Computed values

La5YSn3 (P63/mcm, #193) by r²SCAN => field gradient Vzz (Y) -1.34 ×10²¹ V/m², field gradient's asymmetry (Y) 0.00, field gradient Vzz (Sn) -3.58 ×10²¹ V/m², field gradient's asymmetry (Sn) 0.15
CrTi2Se4 (C2/m, #12) by r²SCAN => field gradient Vzz (Cr) -2.59 ×10²¹ V/m², field gradient's asymmetry (Cr) 0.35, quadrupole coupling size (Cr) 9.40 MHz, highest NQR line (Cr) 4.80 MHz, field gradient Vzz (Ti) 1.72 ×10²¹ V/m², field gradient's asymmetry (Ti) 0.39